Task: estimate the ωB97M-V//ωB97X-D3(BJ) result for the gas-phase dissociation thiophene⁺ → C4H3S (SMILES [c]1ccsc1) + H⁺ (remark: not checked against measurements).
Answer: dissociation energy (T = 0 K) 9.71 eV